a vacuum-separated HfO2 (-111) slab containing 6 cation layers and constructed from the monoclinic structure (space group P21/c) (with 2 H2O taken up on each face, doped with 1 La for Hf and 1 interstitial H per 44 Å² cell, dopants in the second cation layer) was studied in one-shot HSE06 on r2SCAN+rVV10 orbitals and geometries (remark: not checked against measurements), where its energy of solution of hexagonal La2O3 with uptake of H2O and formation of monoclinic HfO2 equals 1.052 eV per La.
a T-phase (P42/nmc) Hf0.5Zr0.5O2 (101) film with 6 layers of metal ions and vacuum on both sides (indexed on a 3.6 × 3.6 × 5.2 Å cell, Hf and Zr in alternate planes, bare, doped with 1 La for Hf and 1 F for O per 45 Å² cell, dopants in the second cation layer) was studied in r2SCAN+rVV10 (remark: not checked against measurements; includes a move of the F to the surface), where its La incorporation energy from hexagonal La2O3 and HF with monoclinic HfO2 and H2O formed equals -1.097 eV per La and its E_vac offset change vs. undoped film (dopant-side face − far face) equals -0.15 eV.
Within LDA on r2SCAN+rVV10 geometries, a vacuum-separated ZrO2 (111) slab containing 6 cation layers and constructed from the monoclinic structure (space group P21/c) (clean surfaces, 2 La substituting for Zr and 1 O vacancy per 49 Å² cell, dopants in the subsurface (second) cation layer) (remark: not checked against measurements) is found to have an E_sol (from h-La2O3, releasing m-ZrO2) of 0.089 eV per La and an E_vac offset change vs. undoped film (dopant-side face − far face) of -0.59 eV.
Within r2SCAN on r2SCAN+rVV10 geometries, a free-standing GeO2(110) thin film (rutile, P42/mnm, 6 cation layers) (dopants in the second cation layer: 2 La for Ge and 1 O vacancy in a bare 2×1 cell of 36 Å²) (remark: not checked against measurements) is found to have a solution energy (taking up hexagonal La2O3 and giving off rutile GeO2) of 0.496 eV per La and an E_vac offset change vs. undoped film (dopant-side face − far face) of -1.60 eV.